First-principles data

r2SCAN predicts that Mo₂Ru₃ intermetallic [I4/mmm] has a formation enthalpy of 0.23 eV atom⁻¹.
DD-RSH-CAM gives potassium hexabromotellurate [I4/m] a calculated smallest direct gap of 4.061 eV.
HSE06 gives Na₃SbTe₄ [I4̄3m] a calculated smallest direct gap of 0.199 eV.
HSEsol predicts that TaMoC₂ (tantalum molybdenum carbide) [P6̄m2] has a C13 of 157.7 GPa, a C33 of 927.5 GPa, a C44 of 185.6 GPa, a Poisson's ratio (Voigt–Reuss–Hill average) of 0.256, a polycrystalline longitudinal elastic wave velocity v_l of 7.385 km s⁻¹ and a transverse elastic wave velocity in the polycrystal of 4.229 km s⁻¹.
DD-RSH-CAM predicts that spinel magnesium orthogermanate (at 10 GPa) has a calculated smallest direct gap of 7.738 eV. As measured, Mg2GeO4 (spinel, Fd-3m) has an optical gap of 5.1 eV (film, spectroscopic ellipsometry).
r2SCAN gives Y₃RhAgPdGa₃ [P6̄] (+0.75% uniaxial strain along [11-20]) a mean strain normal to the load axis of -0.287 %.
BEEF-vdW gives MoC [P63/mmc] a formation enthalpy of -0.01 eV atom⁻¹. When MoC (phase not stated) is measured, the formation enthalpy is -2 kcal/mol (298 K).
PBEsol predicts that Pt₉AuSn₂ intermetallic [P4/mmm] (+2% biaxial strain in the (001) plane) has a near-Fermi-level density of states (DOS, window half-width ≈ 0.4 eV) of 0.817 states/eV per atom and a direction-averaged in-plane stress σ_ip (positive for tension) of 3.432 GPa.
LDA predicts that 1T-platinum diselenide [P3̄m1] (+2.25% biaxial strain in the (0001) plane, other dimensions held) has a lowest zone-centre optic mode frequency (negative when imaginary) of 157.7 1/cm.
r2SCAN predicts that BaAl2NbO6 [I-42m] has a formation enthalpy of -2.83 eV atom⁻¹.
PET-MAD-S 1.6 (machine-learned potential) predicts that Hf₂AuAs₄ (hafnium gold arsenide) [P4̄m2] has a volume per atom of 19.4 A^3/atom.
LDA gives Cs₂AuCuTe₂ (cesium gold copper telluride) [C2/m] a hole effective mass m_h* harmonically averaged over directions of 0.485 mₑ.